DFT results

Formula; Symmetry; Theory; Hole polaron coupling constant (Froehlich alpha); Hole polaron binding energy [meV]; m_pol (holes) [m_0]; Mean LO phonon frequency ωLO [meV]
CsCuZrSe3; Cmcm; r²SCAN+rVV10 and r²SCAN; 2.19; 42; 0.74; 20